Calculated properties

crystal & system & method & remark & ¹⁷O quadrupolar coupling constant C_Q [MHz] & EFG asymmetry parameter η \\
\hline
low-density amorphous structure of InGaZnO$_{4}$ at 4.75 grams per cubic centimetre & O atom (bonded to 2 In and 2 Ga; 3.13 Å from the defect) at an O vacancy holding two H (charge 0; as two H on metals; the missing O was bonded to 1 In, 1 Ga and 1 Zn; nearest metals Ga at 2.0 Å, Zn at 2.2 Å, In at 2.2 Å, Ga at 3.0 Å and Zn at 3.7 Å) & DFT-r2SCAN & such values missed their lab check; a learned potential made the glass & 3.82 & 0.09 \\